DFT results

According to ωB97M-V//ωB97X-D3(BJ), gas-phase Fe(OH)⁺ production via e⁻ + Fe(OH)2 → Fe(OH)⁺ + OH + 2e⁻ (remark: not checked against measurements) has a thermochemical threshold energy at 0 K of 12.10 eV.

According to r2SCAN-D4//ωB97X-D3(BJ), the MoClBr3⁺ + Br + 2e⁻ channel in electron ionization of gaseous MoClBr4 (remark: not checked against measurements) has a thermochemical threshold energy at 0 K of 9.73 eV.

At the ωB97M-V//ωB97X-D3(BJ) level, the gas-phase dissociative electron attachment e⁻ + SeCl4 → SeCl3 + Cl⁻ (remark: not checked against measurements) shows a thermochemical threshold energy at 0 K of -1.74 eV.

According to PBE0-D3(BJ)//ωB97X-D3(BJ), the gas-phase dissociative electron attachment e⁻ + SnMe2(NH2) → SnMe2⁻ + NH2 (remark: not checked against measurements) has a thermochemical threshold energy at 0 K of 1.34 eV.